Computed values

At the DFT (r2SCAN) level, the recoil ejection of Hf from the surface of uncovered HfN(100) substrate (kick along the outward normal to the Hf atom, which has 5 Hf-N bonds to the surface and lies 0.14 Å below the highest atom, 0.82 nm² cell at 0 K) shows a ⟨d(Hf-N)⟩ to the surface before the kick of 2.24 Å, a q_Bader of the kicked Hf (before the kick) of 1.97 e and a mean Bader charge ⟨q_N⟩ of its bonding partners before the recoil of -1.92 e.
At the r²SCAN+rVV10 level, the reaction Si-O + H2 → Si-H + H-O of one molecule with one Si-O bond in Si4O5N2 (amorphous) (at one 1.65 Å bond picked for a low transition state and for a low product, with the attacked Si bonded to 2 O and 2 N, and the leaving O to 2 Si at an angle of 91° to the bond, in the product) (remark: a learned potential made the glass) shows a distance between the attacked Si and the leaving O of 2.37 Å, a distance from the molecule-derived attacking H to the attacked Si site of 1.46 Å, a distance between the molecule's attacking and transferred hydrogen atoms of 3.12 Å and an internuclear distance r from the migrating H to the leaving-group O of 0.97 Å.
At the hybrid DFT (HSE06) level, C on the Si site adjacent to Cl replacing C in 4H-carborundum (4H polytype, charge 0, spin 1/2, on the hexagonal site of C and the quasi-cubic site of Si, about Cs symmetry, nucleus: Si with 4 C at 1.88 to 1.89 Å, 2.65 Å from the atom with the most spin) shows a Voronoi atomic spin population ρ of 0.056 electrons, a spin-up minus spin-down s occupation in the atom's PAW sphere of 0.003 electrons, an atomic p spin population ρp (PAW sphere) of 0.001 electrons and an atomic d spin population ρd (PAW sphere) of 0.014 electrons.
At the rev-vdW-DF2 with HSE06 band edges level, Cd on B's site in Al7BN8 [Cm] (an ordered alloy, with the pure elements as reservoirs) (remark: not converged with the cell's size; not checked against measurements) shows a formation energy for EF in the middle of the band gap of 1.71 eV and a stable charge state q at midgap EF of -1 e.
At the PBEsol on rescaled r²SCAN geometries level, Cu2Al3 [No. 164] (remark: not checked against measurements) shows a bulk ballistic conductance per unit area along [11-20] at 300 K of 0.580 ×10¹⁵ S/m².
According to HSE06 on r²SCAN geometries, a Zn atom (bonded to 4 O at 1.94 to 2.10 Å) in amorphous indium gallium zinc oxide with an atomic ratio of In:Ga:Zn = 1:4:1 (defect-free, quenched sample 8) (remark: such values missed their lab check; a learned potential made the glass) has a ⁶⁷Zn quadrupole coupling constant (C_Q) of 22.4 MHz.
According to PBEsol with a finer k-mesh on r²SCAN+rVV10 geometries, a tetragonal BaTiO3(001) thin film (space group P4mm) with platinum (001) top and bottom electrodes shorted together (17 cation planes thick, ending in BaO, fcc Pt strained to fit the film, abrupt single-domain model, with Sr in place of all the outermost cations at its top interface, polarized away from the top interface) (remark: the same calculation in HSE06 missed its lab check) has an electron Schottky barrier height with polarization pointing away from the interface of 0.74 eV, an n-type Schottky barrier with polarisation pointing towards the interface of 1.01 eV, a p-type SBH (polarization away from the interface) of 1.09 eV and a hole Schottky barrier height with polarization pointing toward the interface of 0.82 eV.
At the RPBE on r²SCAN geometries level, Os on Si's site in TiSi2 [Fddd] (rich limits set by the pure elements or spontaneous vacancies, ignoring other compounds) (remark: not checked against measurements) shows a heat of solution of bulk osmium at the Ti-rich limit of 0.71 eV and a heat of solution of bulk osmium at the Si-rich limit of 1.48 eV.
At the hybrid DFT (HSE06) level, Al replacing Zr adjacent to Si replacing Zr in baddeleyite (zirconium oxide) (charge 0, spin 1/2, about C1 symmetry, nucleus: Zr with 7 O at 2.04 to 2.36 Å, 2.16 Å from the atom with the most spin) (remark: a lower, rearranged state exists; the isotropic part is numerically unsure by about 3 MHz; the isotropic part lacks core polarization) shows a smallest-magnitude principal value of the ⁹¹Zr hyperfine tensor of 7.39 MHz, a zirconium-91 principal hyperfine coupling (intermediate in magnitude) of 8.38 MHz and a largest-magnitude principal value of the ⁹¹Zr hyperfine tensor of 9.09 MHz.
According to HSE06 on r²SCAN geometries, an O atom (bonded to 3 Ga; 2.89 Å from the defect) at an O vacancy (charge +2; the missing O was bonded to 3 Ga; nearest metals Ga at 1.6 Å, Ga at 2.2 Å, Ga at 2.6 Å, Ga at 3.3 Å and Ga at 3.4 Å) in amorphous gallium zinc oxide with an atomic Ga:Zn ratio of 5:1 (remark: such values missed their lab check; a learned potential made the glass; includes a lasting rearrangement of the glass) has a ¹⁷O quadrupolar coupling constant C_Q of 5.67 MHz.
At the DD-PBE0 on HSE06 geometries level, Li on Ga's site next to interstitial F in wurtzite GaN [P63mc] (charge -2, spin 1/2, about Cs symmetry, nucleus: Ga with 4 N at 1.95 to 1.97 Å, 2.66 Å from the atom with the most spin) shows a ⁶⁹Ga quadrupole coupling constant of 6.61 MHz and a Voronoi atomic spin population ρ of 0.000 electrons.
According to r²SCAN+rVV10, Sb_3/O-TiN(111) (full O layer on the next N sites) (unreacted with the surface) (remark: this method missed its lab check; an idealized termination) has an energy of the heaped or upright form relative to the flat-lying form of 1.22 eV.
According to hybrid DFT (HSE06), Cr on Al's site in alpha-Al2O3 [R-3c] (charge -1, spin 2, about C1 symmetry, nucleus: O with 3 Al at 1.80 to 1.92 Å and 1 Cr at 2.20 Å, 2.2 Å from the atom with the most spin) has a principal component of A(¹⁷O) with the smallest absolute value of -10.5 MHz, an intermediate-magnitude principal value of the ¹⁷O hyperfine tensor of -10.7 MHz, a largest-magnitude principal value of the ¹⁷O hyperfine tensor of -15.2 MHz and a core-polarization contribution to the ¹⁷O isotropic hyperfine coupling constant of 0.94 MHz.
At the HSE06 ΔSCF on r²SCAN geometries level, Ga replacing Al adjacent to Zr replacing Al in wurtzite aluminium nitride (charge +1, atom: Zr with 5 N at 2.04 to 2.90 Å, part of the defect) (remark: such values missed their lab check, which had only other elements) shows a Zr 3d core-level shift with respect to Zr_Al in the +1 charge state of -0.05 eV.
According to rev-vdW-DF2, RuCp2 adsorbed on Ru(0001) precovered with 3.8 CO per nm² (1.59 nm² cell) (remark: this method missed its lab check on clean surfaces) has an energy of adsorption (negative = exothermic) of -1.45 eV and an adsorption energy relative to that on the clean surface (positive = destabilized) of -0.33 eV.
At the ωB97X-D3(BJ) level, the first-order saddle point on the gas-phase protolysis pathway from Co(CH2CHCH2)(CO)3 + HI to CoI(CO)3 + CH3CHCH2 (singlet path) shows a d(Co–C) of the breaking bond of 1.96 Å, an order of the breaking cobalt-carbon bond from Mayer analysis of 1.86, a d(H–I) of the breaking bond of 2.07 Å, an order of the breaking hydrogen-iodine bond from Mayer analysis of 0.45, a Co···I separation in the nascent bond of 3.67 Å and a MBO(Co···I) for the bond being formed of 0.15.
At the DFT (r2SCAN) level, an extra Sn atom in amorphous Hf41Si11N48 (relaxed from the largest voids, mean over sites) (remark: a learned potential made the glass) shows a Bader charge of Sn at the saddle point of the lowest-barrier hop of -0.50 e, a Bader atomic volume of Sn at the saddle point of the lowest-barrier jump of 29.2 Å³, a local magnetic moment of Sn at the transition state of the lowest-barrier jump of 0 μB and a NN distance of Sn (saddle point, lowest-barrier hop) of 2.34 Å.
At the rev-vdW-DF2//r²SCAN+rVV10 level, the etch step (*Ge)2SiCl2 + H(g) → (*Ge)SiHCl2 + *Ge• (H• breaking the Si-Ge back bond, from the Si side; once the site has reacted with 1 Cl2) on Cl/Si0.5Ge0.5(100)-(2×1) at a coverage of one Cl on each dimer atom (at a site with one Si that starts bonded to Cl at 2.03, Cl at 2.09, Ge at 2.37 and Ge at 2.43 Å, whose 2.43 Å bond breaks, 1.22 nm² cell) (remark: not checked against measurements; includes the strain of a crowded layer; one random arrangement of the alloy) shows an energy of adsorption before reaction (negative = favourable) of -0.07 eV, a ΔE (separated reactants → product) of -1.68 eV and an E(product) − E(separated reactants) at the best site found of -2.31 eV.
At the rev-vdW-DF2 level, subsurface interstitial N under the Nb(110) surface (1.6 N atoms/nm², most stable site 2.15 to 4.3 Å deep) shows a vertical position of N above the clean surface's outermost atoms of -3.36 Å, a N–Nb nearest-neighbour distance of 2.04 Å and a Bader charge on N of -1.63 e.
At the rev-vdW-DF2 level, W single adatom on graphene, 1.5% biaxial stretch (remark: the same calculation in r2SCAN+rVV10 missed its lab check on barriers; relaxed in another spin state, of nearly the same energy; assumes that the spin changes freely along the path; functionals disagree on its spin) shows a surface migration energy by the hopping mechanism, easiest direction of 0.154 eV.
According to DD-PBE0, hydrogen interstitial (H_i) in amorphous Sn-Zn oxide with Sn:Zn = 1:2 (remark: a learned potential made the glass; not checked against measurements; only 6 of 18 sites gave a value; in r2SCAN it would probably ionise first at some sites) has a σ(Em,min) over sites, metal-bound H → OH, q = -1 of 0.25 eV.
According to HSE06-D3(BJ)//r²SCAN+rVV10, the etch step (*Si)(*SiH)Si(OH)2 + H2O(g) + NH3(g) → (*SiH)Si(OH)3 + *SiH + NH3(g) (H2O breaking the Si-Si back bond, with NH3 as the proton's relay; once the site has reacted with 1 H2O) on Si(110):H (1 H per top Si) (1.25 nm² cell) (remark: r2SCAN+rVV10 missed its lab check on barriers; the saddle covers only part of the step) has a ΔE‡ relative to the adsorbed reactants of 0.63 eV, a ΔE‡ measured from the separated reactants of -0.37 eV and a reverse activation energy relative to the adsorbed products of 1.10 eV.
According to LAK on r²SCAN geometries, GaAs (F-43m) with Al on 1.56% of the Ga sites (3.4×10²⁰ cm⁻³) (periodic array of neutral dopants, at the undoped r2SCAN lattice, no spin-orbit coupling) (remark: not checked against measurements) has a shift of the valence band maximum on doping, referenced to the host atomic cores of -0.007 eV, a fraction of spectral weight preserved at the valence band edge of 100 %, an Al contribution to the valence band maximum of 0.2 %, a CBM shift upon doping, with host-core alignment of 0.014 eV, a band-unfolding weight of the CBM state of 99 % and an atom-projected weight of Al at the conduction band edge EC of 0.2 %.
At the hybrid DFT (HSE06) level, Ir replacing Cd in zincblende cadmium(II) sulfide [No. 216] (remark: spin-orbit coupling matters here, and is left out; less sure for a partly filled d or f shell; a charge may not be stable) shows a (+3/+2) defect level above the top of the valence band of 0.05 eV and a (+3/+2) defect level below the bottom of the conduction band of 2.06 eV.